DFT results

GAM run on RbLiCd3O4 (Cm), (010) surface, 7.3 Å film finished: calculated minimum direct band gap = 1.179 eV
HSE06 run on CdZn3S2Te2 (11-20) surface (P3m1), 6.2 Å film finished: calculated minimum direct band gap = 2.723 eV
HSE12 run on Sn2PtS6 (C2/m), ultrathin sheet, 1 layer finished: calculated minimum direct band gap = 3.205 eV, mh* (harmonic average over directions) = 0.532 m₀
r2SCAN+D3(BJ)-ATM run on HfGeO4 (110) surface (I41/amd), 11.8 Å film finished: calculated minimum direct band gap = 4.243 eV
LDA run on Pb7Se6Te (C2/m), (001) surface, 9.6 Å film finished: calculated minimum direct band gap = 0.954 eV
HSE06 run on MgZn2SSe2 (11-20) surface (P3m1), 8.0 Å film finished: calculated minimum direct band gap = 3.300 eV
rVV10 run on InGaSe3 (P21/m), sheet, 1 layer finished: calculated minimum direct band gap = 0.990 eV
MS-PBEl run on Sn3S4Se2 (R3), sheet, 2 layers finished: calculated minimum direct band gap = 1.649 eV
HSE06 run on Pb2SnS2Te (10-10) surface (P-3m1), 7.4 Å film finished: calculated minimum direct band gap = 1.841 eV
MS1 run on AgIn2PSe2 (I-4m2) finished: calculated minimum direct band gap = 0.242 eV
HSE06 run on BeZn4S5 (I-4m2) finished: calculated minimum direct band gap = 3.852 eV, mh* (harmonic average over directions) = 0.436 m₀
HISS run on Hg2Zn3S4Se (010) surface (Cm), 7.9 Å film finished: calculated minimum direct band gap = 2.847 eV
LDA run on PtSSe (P-3m1) (remark: doubtful: the gap is so narrow that the bands may be crossed or inverted) finished: calculated minimum direct band gap = 0.472 eV
HSE06 run on Sr2CeO4 (100) surface (Pbam), 12.1 Å film finished: calculated minimum direct band gap = 3.498 eV
HSE12s run on Ga2BN3 (100) surface (Imm2), 4.4 Å film finished: calculated minimum direct band gap = 2.440 eV
HSE06 run on SnGeTe2 (010) surface (Cm), 6.4 Å film finished: calculated minimum direct band gap = 0.856 eV
EV93 run on Cd3O2Cl2 (P21/c) finished: calculated minimum direct band gap = 1.917 eV
vdW-DF2 run on AgGaOS (P21/c) finished: calculated minimum direct band gap = 0.741 eV
optB88-vdW run on PdTl2Cl6 (110) surface (Fm-3m), 13.7 Å film finished: calculated minimum direct band gap = 0.962 eV
LDA (VWN)+SOC run on UN2 (Fm-3m) finished: calculated minimum direct band gap = 0.792 eV
HSE06 run on Sn6S2SeTe3 (010) surface (C2/m), 12.9 Å film finished: calculated minimum direct band gap = 1.133 eV
HSE06 run on MgCdSeTe (010) surface (Cc), 13.2 Å film finished: calculated minimum direct band gap = 2.684 eV
HSE06+D3(BJ) run on HfSeTe (Cm), ultrathin sheet, 2 layers finished: calculated minimum direct band gap = 0.407 eV
HSE06 run on Rb2LiAlF6 (P-3m1) finished: calculated minimum direct band gap = 9.125 eV
HSE12s run on KLiCu2Br4 (001) surface (I222), 8.3 Å film finished: calculated minimum direct band gap = 4.088 eV
HSE06 run on Hg2Zn3Se4Te (Imm2) finished: calculated minimum direct band gap = 0.663 eV
HISS run on HgZn4SeTe4 (11-20) surface (R3m), 4.3 Å film finished: calculated minimum direct band gap = 3.178 eV
HSE06 run on GaTaO4 (Pbcn), (010) surface, 11.6 Å film finished: calculated minimum direct band gap = 4.896 eV
HISS+SOC run on ZrS2, (001) film, about 13 Å thick finished: calculated minimum direct band gap = 1.616 eV
HSE06+D3 run on SiAsS (P-1), ultrathin sheet, 4 layers (remark: doubtful: the cell may not be fully relaxed) finished: calculated minimum direct band gap = 2.659 eV, mh* (harmonic average over directions) = 1.524 m₀
HSEsol run on K2UO4 (001) surface (I4/mmm), 19.8 Å film finished: calculated minimum direct band gap = 4.102 eV
HISS run on Pb4SSe3 (010) surface (C2/m), 10.7 Å film finished: calculated minimum direct band gap = 0.967 eV